Simulation summary

D022 VPd3 [I4/mmm], +1.5% shear strain between [100] and [001] by SevenNet-l3i5 (machine-learned potential) -> energy relative to the unstrained cell 0.857 meV/atom, shear stress 1.246 GPa
2H delafossite cuprous aluminate, -1.5% uniaxial strain along [1-100] by PET-OMAD-S (machine-learned potential) -> energy relative to the unstrained cell 1.876 meV/atom, uniaxial stress, positive in tension -4.067 GPa
Mg2Si [Fm-3m], +2% biaxial strain in the (111) plane, other dimensions held by LAK -> energy relative to the unstrained cell 7.959 meV/atom, mean in-plane stress, positive in tension 2.910 GPa
tetragonal PbSnSe2 [#123], +1.6% biaxial strain in the (001) plane by sX-LDA -> energy relative to the unstrained cell 6.374 meV/atom, mean in-plane stress, positive in tension 2.314 GPa
trigonal In3AlP2As2 [#156], -1.5% uniaxial strain along [1-100] by r2SCAN meta-GGA -> energy relative to the unstrained cell 1.655 meV/atom, uniaxial stress, positive in tension -1.370 GPa
zinc-blende cadmium sulphide, +2% uniaxial strain along [001], other dimensions held by PET-OMAD-S (machine-learned potential) -> energy relative to the unstrained cell 2.265 meV/atom, uniaxial stress, positive in tension 1.444 GPa
orthorhombic SrCa2SSe2 [#71], -1.2% biaxial strain in the (001) plane by DFT (PBEsol) -> energy relative to the unstrained cell 2.536 meV/atom, mean in-plane stress, positive in tension -1.341 GPa
cubic GeSi5N8 [#216], +0.8% uniaxial strain along [111] by r2SCAN meta-GGA -> energy relative to the unstrained cell 1.245 meV/atom, uniaxial stress, positive in tension 5.845 GPa
cubic MgYAuGa [#216], +1% uniaxial strain along [110] by DFT (PBEsol) -> energy relative to the unstrained cell 0.630 meV/atom, uniaxial stress, positive in tension 0.952 GPa
monoclinic YP5 (yttrium pentaphosphide) [#11], -1.6% uniaxial strain along [010] by r2SCAN+D3(BJ)-ATM -> energy relative to the unstrained cell 2.631 meV/atom, uniaxial stress, positive in tension -2.604 GPa
2H-YCuO2 [#194], +0.8% biaxial strain in the (10-10) plane by r2SCAN meta-GGA -> energy relative to the unstrained cell 1.448 meV/atom, mean in-plane stress, positive in tension 2.071 GPa
monoclinic Y2AlInO6 [#8], -1% biaxial strain in the (100) plane by PET-MAD-S 1.6 (machine-learned potential) -> energy relative to the unstrained cell 2.249 meV/atom, mean in-plane stress, positive in tension -2.811 GPa
RbO2Cl [Cmcm], -1% biaxial strain in the (001) plane by DFT (PBEsol) -> energy relative to the unstrained cell 0.472 meV/atom, mean in-plane stress, positive in tension -0.384 GPa
wurtzite zinc telluride [#186], +3.6% shear strain between [11-20] and [0001] by MS2 -> energy relative to the unstrained cell 2.140 meV/atom, shear stress 0.803 GPa
trigonal Mg2CdO3 [#164], +0.8% biaxial strain in the (10-10) plane by PET-MAD-S 1.6 (machine-learned potential) -> energy relative to the unstrained cell 1.288 meV/atom, mean in-plane stress, positive in tension 2.438 GPa
Ti3Mo2Si2C7 [R3m], -2.25% biaxial strain in the (0001) plane, other dimensions held by r2SCAN meta-GGA -> energy relative to the unstrained cell 17.93 meV/atom, mean in-plane stress, positive in tension -10.89 GPa
trigonal SnGeSi [#164], +4.5% biaxial strain in the (0001) plane by PET-OMAD-S (machine-learned potential) -> energy relative to the unstrained cell 35.34 meV/atom, mean in-plane stress, positive in tension 4.629 GPa
orthorhombic Cs3Au2I [#71], -3% uniaxial strain along [001] by r2SCAN meta-GGA -> energy relative to the unstrained cell 1.065 meV/atom, uniaxial stress, positive in tension -0.212 GPa
trigonal GaIn3As4 [#164], +1.5% shear strain between [1-100] and [0001] by DFT (PBEsol) -> energy relative to the unstrained cell 0.582 meV/atom, shear stress 0.540 GPa
orthorhombic Ga3AlN4 [#38], -1.5% uniaxial strain along [001] by DFT (PBEsol) -> energy relative to the unstrained cell 1.306 meV/atom, uniaxial stress, positive in tension -2.397 GPa
rock-salt sodium fluoride, +1.5% biaxial strain in the (111) plane by r2SCAN meta-GGA -> energy relative to the unstrained cell 1.472 meV/atom, mean in-plane stress, positive in tension 1.487 GPa
rhombohedral In4GaPAs4 [#160], +3% biaxial strain in the (0001) plane by DFT (PBEsol) -> energy relative to the unstrained cell 17.20 meV/atom, mean in-plane stress, positive in tension 3.321 GPa
monoclinic Rb3BAs2 [#15], +3.6% shear strain between [001] and [010] by SevenNet-0 (machine-learned potential) (remark: doubtful: it relaxed to a cell whose proportions differ from the given one's by over 8%) -> energy relative to the unstrained cell 0.770 meV/atom, shear stress 0.187 GPa
orthorhombic Sn5Ge2Si3 [#44], -0.8% biaxial strain in the (100) plane by MACE-MPA-0 (machine-learned potential) -> energy relative to the unstrained cell 0.946 meV/atom, mean in-plane stress, positive in tension -0.687 GPa